Formula & Space group & Theory & Result \\
\hline
monoclinic C₁₃H₂₁NO₂S₂ & P2₁, #4 & DFT-HSE06 & calculated E_g^dir 5.09 eV; calculated band gap in the presence of spin-orbit coupling 5.03 eV \\
C14H7N4O12Rb & P-1 & r²SCAN+rVV10 & calculated E_g^dir 2.34 eV \\